DFT results

With B3LYP-D4/C-PCM with no outer waters, we obtain for [Zr(C₅H₇O₂)(OH)₃(H₂O)] dissolved in water (distorted octahedral, singlet, ligand bound by 2 carbonyl O; ligand, in any protonation state: acetylacetonate) a max. harmonic vib. freq. of 3845 cm⁻¹.
With PBE0-D3(BJ), we obtain for gaseous CH2CHOH a bond length d(C–H) of 1.08 Å, a C-C distance of 1.33 Å, a bond length d(C–O) of 1.35 Å and a bond length d(O–H) of 0.96 Å.